When Au_i in magnesium aluminum oxide spinel is calculated with DD-RSH-CAM, the nearest-neighbor Au-O distance (charge state +5) is 1.92 angstrom, the nearest-neighbor Au-O distance (charge state +4) is 1.95 angstrom, the nearest-neighbor Au-O distance (charge state +3) is 1.84 angstrom, the nearest-neighbor Au-O distance (charge state +2) is 1.86 angstrom, the nearest-neighbor Au-O distance (charge state +1) is 1.88 angstrom and the nearest-neighbor Au-O distance (charge state -1) is 2.25 angstrom.
When interstitial Au in rhombohedral LaAlO3 (space group R-3c) is calculated with DFT (r2SCAN), the nearest-neighbor Au-O distance (charge state +3) is 1.97 angstrom, the nearest-neighbor Au-O distance (charge state +2) is 2.06 angstrom and the nearest-neighbor Au-O distance (charge state +1) is 2.00 angstrom.
We ran hybrid DFT (HSE06) on Au_Zr in zircon-type ZrSiO4 and found that its nearest-neighbor Au-O distance (charge state 0) is 1.99 angstrom, its Au off-site displacement, q = 0 is 0.36 angstrom, its nearest-neighbor Au-O distance (charge state -1) is 2.02 angstrom, its Au off-site displacement, q = -1 is 0.13 angstrom, its nearest-neighbor Au-O distance (charge state -2) is 2.19 angstrom and its Au off-site displacement, q = -2 is 0.00 angstrom.
We ran DD-RSH-CAM on Au_Ta in LiNbO3-type lithium tantalate and found that its nearest-neighbor Au-O distance (charge state +1) is 1.92 angstrom, its Au off-site displacement, q = +1 is 0.16 angstrom, its nearest-neighbor Au-O distance (charge state 0) is 1.96 angstrom, its Au off-site displacement, q = 0 is 0.10 angstrom, its nearest-neighbor Au-O distance (charge state -1) is 1.97 angstrom and its Au off-site displacement, q = -1 is 0.09 angstrom.
When Au_Zn in magnesium zinc oxide (MgZnO2) (space group Pmc21) (ordered alloy) is calculated with hybrid DFT (HSE06), the nearest-neighbor Au-O distance (charge state +2) is 2.01 angstrom, the Au off-site displacement, q = +2 is 0.38 angstrom, the nearest-neighbor Au-O distance (charge state +1) is 2.03 angstrom, the Au off-site displacement, q = +1 is 0.44 angstrom, the nearest-neighbor Au-O distance (charge state 0) is 2.05 angstrom and the Au off-site displacement, q = 0 is 0.50 angstrom.
We ran r2SCAN+rVV10 on Au_Mo in alpha-molybdenum(VI) oxide (space group Pnma) and found that its nearest-neighbor Au-O distance (charge state +1) is 1.92 angstrom, its Au off-site displacement, q = +1 is 0.51 angstrom, its nearest-neighbor Au-O distance (charge state 0) is 1.93 angstrom, its Au off-site displacement, q = 0 is 0.47 angstrom, its nearest-neighbor Au-O distance (charge state -1) is 1.92 angstrom and its Au off-site displacement, q = -1 is 0.31 angstrom.
We ran DD-RSH-CAM on Au_i in YAG (yttrium aluminum garnet) and found that its nearest-neighbor Au-O distance (charge state +5) is 1.91 angstrom, its nearest-neighbor Au-O distance (charge state +4) is 1.91 angstrom, its nearest-neighbor Au-O distance (charge state +3) is 1.88 angstrom, its nearest-neighbor Au-O distance (charge state +1) is 1.96 angstrom and its nearest-neighbor Au-O distance (charge state -1) is 2.35 angstrom.
We ran hybrid DFT (HSE06) on Au_Ti in cubic perovskite STO and found that its nearest-neighbor Au-O distance (charge state +1) is 1.96 angstrom, its Au off-site displacement, q = +1 is 0.00 angstrom, its nearest-neighbor Au-O distance (charge state -1) is 1.98 angstrom, its Au off-site displacement, q = -1 is 0.01 angstrom, its nearest-neighbor Au-O distance (charge state -3) is 1.97 angstrom and its Au off-site displacement, q = -3 is 0.99 angstrom.
We ran DD-RSH-CAM on Au_Nb in B-niobium(V) oxide and found that its nearest-neighbor Au-O distance (charge state +4) is 1.88 angstrom, its Au off-site displacement, q = +4 is 0.40 angstrom, its nearest-neighbor Au-O distance (charge state +3) is 1.93 angstrom, its Au off-site displacement, q = +3 is 0.34 angstrom, its nearest-neighbor Au-O distance (charge state +2) is 1.94 angstrom and its Au off-site displacement, q = +2 is 0.28 angstrom.